Computed values

F/a-HfO2 at 6.7 F atoms nm⁻², surface Hf atom (bonded to 3 O and 3 F, and to S of the adsorbate; 2.7 Å below the adsorbate-free surface's top heavy atom) beside intact adsorbed H2S, coverage 0.84 per nm²
functional: r2SCAN on r2SCAN+rVV10 geometries
remark: one small patch, and a learned potential made the glass; the surface is metastable, as it has a lower form
ground-state Bader charge of Hf: 2.65 e
net Bader charge of the core-ionized hafnium atom, core-hole charge included: 2.79 e